We ran r²SCAN on t-ZrO2 (space group P42/nmc) co-doped with 12.5% Gd and 6.25% Ge on cation sites plus 3.12% compensating V_O per O site (stress-free, one quasi-random Zr26Gd4Ge2O62 cell) (remark: not checked against measurements; the tetragonal cell is distorted, and is tetragonal only on average) and found that its average ion-clamped dielectric constant ε_∞ is 4.87.
We ran CCSD(T)//ωB97X-D3(BJ) on ion-pair production in the gas phase (e + IrO2I → I⁺ + IrO2⁻ + e) (remark: not checked against measurements; some of this molecule's thresholds have a large triples correction; includes a large, rough spin-orbit shift) and found that its reaction threshold energy from thermochemistry at 0 K is 9.22 eV.
We ran HSE06-D3(BJ)//r2SCAN+rVV10 on the reaction Ni(acac)2* → Ni vacancy + Ni(acac)2(g) at a top Ni atom (originally bonded to 5 Cl) on NiCl2(10-14) surface (1.44 nm² cell) (remark: not checked against measurements; another spin state is close in energy) and found that its energy required for desorption of the etch product is 2.38 eV.
When interstitial H in amorphous Ga-Zn-O with an Ga/Zn atomic ratio of 1/5 (mean over sites) is calculated with HSE06 (remark: a learned potential made the glass; not checked against measurements; some of its traps are shallow in r2SCAN, and may ionise in a larger cell), the energy of a hydroxyl with two nearby trapped electrons relative to the hydride in charge state -1 is -0.06 eV.
We ran r2SCAN ΔSCF on r2SCAN+rVV10 geometries on a surface Ni atom (bonded to 4 Si, and to N of the adsorbate; 0.1 Å above the adsorbate-free surface's top heavy atom) beside intact adsorbed benzotriazole on bare NiSi(010), in the setting Pnma, whose b is the shortest axis (coverage 0.89 per nm²) (remark: its lab check passed, but had no case like this; the thin slab distorts; the surface is metastable, as it has a lower form; its calibration, in a metal, may not carry over) and found that its Ni 2p3/2 core-level binding energy relative to E_F (calibrated against one experimental peak) is 852.91 eV.
When a surface O atom (bonded to 2 Zn, and to In of the adsorbate; 0.2 Å above the adsorbate-free surface's top heavy atom) beside the adsorbed product of the step O-InMe2* + H2O → O-InMe(OH)* + CH4 (earlier: InMe3 binds at O-H and loses Me as CH4) on ZnO(0001) (wurtzite, hydroxylated, 5.6 bridging OH/nm²) (coverage 0.92 per nm²) is calculated with PBEsol ΔSCF on r2SCAN+rVV10 geometries (remark: its lab check passed, but had no case like this; the slab has an unscreened polarization field; the slab's own field lowers the top's lines by roughly 0.2 eV against the substrate's; the product may have lower forms), the O 1s core-level binding energy (CLBE, from the surface's pre-adsorption vacuum level, aligned to one measured peak) is 532.64 eV and the O 1s binding energy shift relative to the substrate peak is -0.89 eV.
When the reaction Si-H* + SiMe3(NMe2) → Si-NMe2* + SiHMe3 (SiMe3(NMe2) = (dimethylamino)trimethylsilane) on Si(100)-(2×1) with one Si–NH2 and one Si–H per dimer and all Si–NH2 sites along the same edge of the row (1.18 nm² cell) is calculated with optB88-vdW//r2SCAN+rVV10 (remark: r2SCAN+rVV10 missed its lab check on barriers; a higher saddle may lie on the way; an unconfirmed saddle), the activation barrier from the adsorbed state is 1.53 eV and the ΔE‡ relative to the separated reactants is 0.85 eV.
We ran a mean-field microkinetic model on r2SCAN+rVV10//rev-vdW-DF2 (worse than guessing on published processes) on PtSi deposition on the Si-terminated (011) face of PtSi (indexed with b < a < c) by thermal ALD with successive exposures to Pt(CH2CHCH2)2 and SiH3N(CH3)2 (doses: 10 Pa for 2 s then 100 Pa for 10 s, with 5 s purges) (remark: this model missed its lab check; growth from the precursor alone may be false; the model has no sink for the precursor's carbon, so any that stays limits growth; saturation is unsure, as dense layers rebuild the surface; near this end, may be a numerical spike) and found that its ALD window start temperature (temperature scan 50 to 400 °C) is 125 °C.
We ran HSE06 ΔSCF on r2SCAN+rVV10 geometries on an O atom (in C8H11O2Si; bonded to C and Si; accepting an H bond from O; one of 2 alike) of the adsorbed product of the step O-H* + SiPh(OMe)3 → O-SiPh(OMe)2* + MeOH on hydroxylated α-Al2O3(0001) termination with 15.3 μ-OH/nm² (coverage 0.73 per nm²) (remark: its lab check passed, but had no case like this; the product may have lower forms) and found that its O 1s core-level binding energy (CLBE, from the surface's pre-adsorption vacuum level, aligned to one measured peak) is 536.89 eV and its O 1s binding energy shift relative to the substrate peak is 2.73 eV.
We ran HSE06 on interstitial O in amorphous In-Ga-Zn oxide (In:Ga:Zn = 3:2:1) (at a site where it rests at charge 0 as a peroxide ion, with O bonded to Ga at 1.94 Å, Ga at 2.00 Å, and O bonded to Zn at 1.97 Å, Zn at 2.35 Å, Fermi level at the conduction band minimum, against ½O2) (remark: a learned potential made the glass; not checked against measurements, and a related check on crystals missed; one site in one model) and found that its formation energy in charge state 0 is 1.19 eV and its formation energy in charge state -2 is -0.52 eV.
When the dissociation of RuH4⁻ into RuH3 and H⁻ in the gas phase is calculated with ωB97M-V//ωB97X-D3(BJ) (remark: not checked against measurements), the dissociation energy at 0 K is 2.96 eV.
When C at the asymmetric 82° grain boundary (-1 3 -2)/(-1 0 1) in C54 TiSi2 (lowest arrangement found, 4.97 solute atoms per nm², with a the shortest axis and c the longest) is calculated with PBEsol (remark: not checked against measurements), the mean segregation energy E_seg per solute atom referenced to the lowest-energy site in bulk TiSi2 (negative = favorable) is -1.31 eV.
When a Ge dangling bond (backed by three Ge) near the interface of GeO2 on Ge(001) (0.9 Å into the Ge from interface 1, total charge 0, reaction: Ge-H + H2O → Ge-OH + H2) is calculated with HSE06 + transition-state theory with a kT/h prefactor (remark: one path at one site in one model; not checked against measurements), the log10(k_f/s⁻¹) with zero-point energy correction at 125 °C is -7.6 and the log10(k_f/s⁻¹) with zero-point energy correction at 400 °C is 1.0.
When the aqueous conversion of [Zn(CHO2)(H2O)5]⁺ (octahedral, singlet, ligand bound by 1 carboxyl O) to [Zn(CHO2)(H2O)4]⁺ (octahedral, singlet, ligand bound by 2 carboxyl O) (balanced by liquid water; ligand, in any protonation state: formate) is calculated with r2SCAN-D4/SMD//B3LYP-D4 with no outer waters (remark: not checked against measurements), the ΔG° at 25 °C is 7.0 kJ/mol.
We ran PBE0-D3(BJ)//ωB97X-D3(BJ) on the gas-phase dissociative electron attachment e⁻ + CH3 → CH2 + H⁻ (remark: not checked against measurements) and found that its reaction threshold energy from thermochemistry at 0 K is 4.04 eV.
When diethylzinc adsorbed on a full inhibitor layer of (dimethylamino)trimethylsilane (bound by SiMe3(NMe2) + H* → SiC3H9* + C2H7N; 2.8 per nm²), less one molecule per cell, on OH-terminated amorphous SiO2 (4.1 OH nm⁻²) (1.45 nm² cell) is calculated with ωB97M-V//r2SCAN+rVV10 (remark: not checked against measurements; one patch of a glass that a learned potential made; the slab has a lower form), the non-dissociative adsorption energy (negative if bound) is -0.84 eV.
We ran r2SCAN-D4//ωB97X-D3(BJ) on the gas-phase dissociative electron attachment e⁻ + HfCl3(NEt2) → HfCl2(NEt2)⁻ + Cl (remark: not checked against measurements) and found that its reaction threshold energy from thermochemistry at 0 K is 4.70 eV.
When the reaction Si-O + HF → Si-F + H-O of one molecule with one Si-O bond in amorphous porous organosilicate (SiCOH) with a 2:3 molar ratio of methyl groups to silicon (Si27C18O45H54 structural model) (at one 1.62 Å bond picked for a low transition state, with the attacked Si bonded to 3 O and 1 C, and the leaving O to 2 Si at an angle of 136° to the bond, at the transition state) is calculated with r2SCAN+rVV10 (remark: the glass is a bond-switching model; the highest of 2 saddles), the net Bader charge of the silicon atom under attack is 3.14 e, the QTAIM charge of the leaving O atom is -1.57 e, the AIM charge on the fluorine atom from the reactant molecule is -0.82 e and the partial charge (Bader) on the transferred H is 0.70 e.
We ran LC-ωPBE-D3(BJ)/SMD//B3LYP-D4 on the aqueous cleavage of the Ge-Si bond of Ge(OSiH3)2(SiH3)-SiH3 (a cluster model of SiGe under its native oxide) by F⁻ (3 further explicit waters, etchant at 1 mol/L, an alternative to the lowest path found, associative path) (remark: this method missed its lab check; rough, as a constrained structure stands in for a saddle; ωB97M-V's barriers for Ge and SiGe are far above those from measured etch rates) and found that its maximum Gibbs energy rise from the reactants or any minimum to a later transition state at 25 °C is 154.1 kJ/mol.
We ran r2SCAN with HSE06 band edges on Sb_{Zr} in HZO (P2_1) (an ordered alloy) (remark: such peaks were too low in GaN; this method missed its lab check on levels) and found that its emission peak energy for radiative hole capture in charge state -1 is 1.93 eV.
We ran rev-vdW-DF2//r2SCAN+rVV10 on RuO4 adsorbed on a full inhibitor layer of hexanethiol (bound by HexSH → C6H13S* + ½ H2; 5.7 per nm²) on clean Ru(0001) surface (1.57 nm² cell) (remark: not checked against measurements; the adsorbed precursor is ionized, so this holds only at about one per cell) and found that its non-dissociative adsorption energy (negative if bound) is -0.94 eV.
When an O atom (bonded to 1 In, 2 Ga and 1 Zn; 3.40 Å from the defect) at an O vacancy holding one H (charge +1; as H on metal; the missing O was bonded to 2 In and 1 Zn; nearest metals In at 1.8 Å, Zn at 1.9 Å, In at 2.1 Å, In at 3.3 Å and Zn at 3.4 Å) in amorphous InGaZnO_x (In/Ga/Zn molar ratio 3/1/1) is calculated with HSE06 on r2SCAN geometries (remark: such values missed their lab check; a learned potential made the glass; includes a lasting rearrangement of the glass), the ¹⁷O QCC (C_Q) is -2.24 MHz.
When polar orthorhombic (Pca21) HfO2 with Ca on 3.12% of the cation sites and compensating vacancies on 1.56% of the O sites ((111) film at -2% biaxial strain, one quasi-random Hf31CaO63 cell, uniform polarization reversal with the polar and spacer layers swapping roles) is calculated with LDA (remark: the same calculation in r2SCAN+rVV10 missed its lab check; real films switch at far lower fields), the intrinsic E_c from the steepest slope of the path (forward) is 13.0 MV/cm and the E_c (intrinsic, max. path slope, backward) is 10.0 MV/cm.
When the reaction [C5H4N]* + Hf(OtBu)4 → OtBu* + [C5H4N]Hf(OtBu)3* (Hf(OtBu)4 = tetrakis(tert-butoxo)hafnium) at a full inhibitor layer of pyridine (bound by pyridine → C5H4N* + ½ H2; 4.7 per nm²) on bare W(110) (1.48 nm² cell, gas at 10 Pa) is calculated with transition-state theory on r2SCAN+rVV10 (remark: not checked against measurements; from a constrained structure, not a true saddle; with estimated vibrations), the log10 of the prefactor of the reaction from the adsorbed state in s⁻¹ at 250 °C is 9.7 and the base-10 logarithm of the unimolecular rate constant from the adsorbed state in s⁻¹ at 250 °C is -67.6.
We ran r²SCAN on a near-interface Ge vacancy in a pseudomorphic Si0.5Ge0.5/Si(001) heterostructure (7.8 Å into the Si0.5Ge0.5 from interface 1, at a site bonded to 2 Ge + 2 Si, Fermi level at the VBM of Si0.5Ge0.5, against Ge) (remark: one site in one model; not checked against measurements) and found that its defect formation energy in charge state -2 is 3.46 eV.
When the gas-phase reaction Mo((CH3)3CN)2(N(CH3)2)2 → Mo((CH3)3CN)(N(CH3)2)2 + (CH3)3CN is calculated with RPBE//PBE0-D3(BJ) (remark: not checked against measurements; a ground state's spin is unsure; a species has a lower, rearranged form), the heat of reaction, ΔH, at 298 K is 440.3 kJ/mol.
We ran PBE0-D3(BJ) on r2SCAN+rVV10 geometries on the reaction B-C + H2O → B-OH + H-C of one molecule with one B-C bond in amorphous SiBCN network in which 8% of the atoms are hydrogen (simulation cell Si28B24N54C8H10) (at one 1.64 Å bond picked for a low transition state and for a low product, with the attacked B bonded to 1 N and 2 C, and the leaving C to 2 B and 2 Si at angles of 91°, 117° and 121° to the bond) (remark: the same calculation in r2SCAN+rVV10 missed its lab check on reaction energies; the glass is a bond-switching model; this glass's gap and easiest reactions may be those of defects; the molecule splits at another bond first) and found that its Δ_rE relative to the infinitely separated molecule and glass, negative if exoergic is -2.49 eV.
We ran PBE0-D3(BJ)//ωB97X-D3(BJ) on gaseous RuMeCl (name: chloro(methyl)ruthenium) (remark: the singlet is spin-contaminated, so the true gap may differ much; a ground state's spin is unsure) and found that its ΔE_elec(singlet − quintet) is 0.55 eV.
When Mo2C (Pbcn) (r2SCAN structure, axes a < c < b) is calculated with HSE06 + Boltzmann transport with a constant mean free path (remark: not checked against measurements), the transverse Lorentz-force magnetoresistance Δρ/ρ (mean over three axes, B × MFP = 100 T nm) is 2.9 %, the transverse Lorentz-force magnetoresistance Δρ/ρ (mean over three axes, B × MFP = 1000 T nm) is 60 %, the orbital magnetoresistance with field parallel to current (average of three axes, B times mean free path = 100 T nm) is 1.4 % and the orbital magnetoresistance with field parallel to current (average of three axes, B times mean free path = 1000 T nm) is 24 %.
We ran r²SCAN on a Si_{Hf}-W_{Hf} pair in monoclinic hafnium oxide (charge +2, C1 symmetry, local vibrational mode: the highest of 2, mainly a stretch of O-Si) (remark: its lab check passed, but had no case like this) and found that its isotopic shift Δν in the harmonic approximation (³⁰Si relative to ²⁸Si at the Si atom of the defect) is -5.9 cm⁻¹ and its Δω_harm (¹⁶O → ¹⁸O at an O site 1.64 Å from the defect Si) is -38.1 cm⁻¹.
We ran LAK with a full core hole on r2SCAN geometries on an O atom (neighbours Ga at 1.88 Å (which has 4 O), In at 2.14 Å (5 O), In at 2.19 Å (5 O)) in low-density a-InGaZnO4 model with ρ = 4.75 g·cm⁻³ (defect-free, quenched sample 4, 1 eV broadening, energy scale calibrated to ZnO's measured peak) (remark: such values missed their lab check; a learned potential made the glass) and found that its X-ray absorption peak energy E_p (O K edge, 5th of 5 peaks) is 545.2 eV.
We ran r2SCAN+rVV10 on Pt_5 cluster on TiN(111) with NH at 100% of the next-layer N sites (lowest flat-lying form) (remark: a lower flat form between the capping groups may have been missed; an idealized termination) and found that its shortest Pt-Pt distance in the cluster is 2.40 angstrom, its shortest distance to a surface H atom is 1.81 angstrom, its q_B(cluster) is -0.78 e, its sum of the Hirshfeld spin moments of the cluster atoms is 0.2 Bohr magnetons and its cluster–substrate binding energy excluding the relaxation of the detached cluster (positive = bound) is 3.08 eV.